The reaction GeH4(g) → GeH3* + H* (dissociative adsorption) at two neighbouring atoms of a step's edge (bare Si and bare Si) on stepped (000-1) surface of 4H-SiC (bilayer step height), all other surface sites capped by H (2.62 nm² surface cell) was studied in r²SCAN+rVV10 (remark: its electronic state is in doubt), where its Bader charge of the reacting Ge atom at the transition state equals 1.21 e and its Bader charge of the reacting H atom at the transition state equals -0.30 e.